Calculated properties

r2SCAN with HSE06 band edges gives Sr vacancy in Ruddlesden-Popper SrLa2Al2O7 in I4/mmm an unpaired electron number in the q = -1 state of 1 and an unpaired electron number in the q = -2 state of 0.00.

r2SCAN+rVV10 predicts that the neutral Ag vacancy in Ag2CdSnSe2S2 in Fmm2, #42 (Ag-rich) has a formation energy E_f of 0.58 eV.

r2SCAN with HSE06 band edges predicts that P on S's site in monoclinic Ga2S3 in Cc (site 4a at 0.36 0.41 0.12) has a spectral width of the emission at room temperature (e⁻ capture, initial q = 0) of 0.43 eV.

r²SCAN predicts that the (001) surface plane of intermetallic Sr3Tl5 in Cmcm, #63 (outermost layer a half layer of Tl, subsurface 2 Sr) has a work function of 2.94 eV.

HSE06 on a learned potential's paths predicts that O diffusion via vacancies in tritin tetroxide (Sn3O4) in P21/c, #14 (ion charge: -2, path: the easiest) has a migration barrier of 0.84 eV.

r2SCAN with HSE06 band edges predicts that interstitial O in Sn(SeO3)2 in P21/c (in the growth that favours it most) has a defect formation energy at mid-gap of 1.76 eV.

r2SCAN+rVV10 predicts that CaSn2O3 (calcium tin oxide) in Pnma, #62 has an exfoliation energy (E_exf) of 24.9 meV Å⁻², an E_exf of 64 meV per atom and a depth of the monolayer valence band maximum below the vacuum level of 5.12 eV.

r²SCAN gives the (11-20) surface plane of Ba7Zr(BO3)6 in R-3, #148 (outermost layer a half layer of Ba2O2, subsurface Ba, from the bulk band edges) a CBM depth below vacuum of -0.76 eV.

HSE06 gives Ru hopping between interstitial positions in rutile germanium dioxide (doubly positive) a ΔE_m ([1 0 0] direction) of 2.72 eV.

r2SCAN with HSE06 band edges gives O-site F in Sm(SeO3)Cl in Pnma, #62 (site 4c at 0.25 0.25 0.81) (remark: further charges may be stable) an unpaired electron number in the q = +1 state of 0.00, an unpaired electron number in the q = 0 state of 1 and an unpaired electron number in the q = -1 state of 0.00.

r2SCAN+rVV10 predicts that the (0001) surface plane of Hg5Te4S in R3m, #160 (outermost layer Hg, subsurface S and, on the other side, outermost layer Te, subsurface Hg, Te, Hg, Te, Hg and Te) has an avg. surface energy γ_s of 0.46 J/m² and a mean surface stress (f_xx + f_yy)/2 (tension positive) of 0.2 N/m.

r2SCAN with HSE06 band edges predicts that O-site C in CaAg2O4 (calcium silver oxide) in I41/a, #88 has an unpaired electron number in the q = +1 state of 1 and an unpaired electron number in the q = 0 state of 0.00.

r²SCAN predicts that the neutral W vacancy in Ba3W2O9 (barium tungsten oxide) in R-3m, #166 (W-rich) has a defect formation energy (no ionic relaxation) of 18.97 eV and a Δμ_tot of 2 Bohr magnetons.

r2SCAN with HSE06 band edges predicts that Ba-site Na in rock-salt barium oxide has an unpaired electron number in the q = +1 state of 0.00, an unpaired electron number in the q = 0 state of 1 and an unpaired electron number in the q = -1 state of 0.00.

r2SCAN with HSE06 band edges predicts that interstitial W in Mg3WN4 in Pmn21 has an unpaired electron number in the q = -1 state of 1.

r²SCAN gives the (010) surface plane of α-iron tetraphosphide (outermost layer a half layer of Fe, subsurface 2 P, 2 P and Fe) a height of occupied surface states above the valence-band maximum (VBM) of 0.12 eV, an onset of empty surface states below the bulk CB edge of 0.84 eV and a mean in-plane tensile surface stress of 1.1 N/m.

r2SCAN with HSE06 band edges predicts that a native Cu interstitial in CuBSe2 in Pna21, #33 (in the growth that favours it most) (remark: further charges may be stable) has a defect formation energy at mid-gap of 2.56 eV.

r2SCAN+rVV10 gives the (010) surface of C10H15CaNO9P2 in P-1 (ending in 2 H (out of 3 H) over O, H, H (out of 3 H), H2O2, H, C2H and C4HO4) a cleavage energy E_cl of 36.6 meV Å⁻², a height of occupied surface states above the valence-band maximum (VBM) of 0.44 eV and a mean in-plane tensile surface stress of 0.0 N/m.

r2SCAN+rVV10 with HSE06 band edges gives a Zn-on-Ag antisite in AgZn2InTe4 (silver zinc indium telluride) in I-42m, #121 a transition level ε(+/0) measured from the VBM of 1.52 eV and a donor ionization energy (+/0) of 0.01 eV.

r2SCAN with HSE06 band edges gives B on C's site in Y4C7 in P21/c (site 4e at 0.3 0.65 0.24, in the growth that favours it most) (remark: further charges may be stable) a defect formation energy at mid-gap of 0.71 eV.

r²SCAN predicts that the (0001) surface plane of WC-type niobium nitride in P-6m2, #187 (outermost layer a half layer of N, subsurface Nb) has an out-of-plane displacement of outer nitrogen atoms (positive away from the slab centre) of -0.32 Å.

PBE0 gives F on O's site next to a vacancy of Al in α-Al2O3 in R-3c (remark: the host may rearrange around F_O–v_Al(+1)) a transition level ε(+/0) measured from the VBM of 1.47 eV.

RPA+ on r2SCAN's orbitals predicts that As hopping between interstitial positions in bixbyite indium oxide (triply positive) (remark: this method missed its lab check) has a ΔE_m for three-dimensional migration of 1.63 eV.

DD-RSH-CAM gives the H interstitial in Cu3PSe2S2 in Pmn21, #31 a transition level ε(+/-) measured from the VBM of 1.00 eV and a transition level ε(+/-) measured down from the CBM of 0.76 eV.